Calculated properties

Formula; Symmetry; Functional; Remark; Energy of mixing from LaCuO2 and InCuO2 in the R-3m structure [meV/atom]
lanthanum indium copper oxide (La3InCu4O8); R-3m; HSE06; doubtful: it includes the strain energy of another functional's geometry; 50.91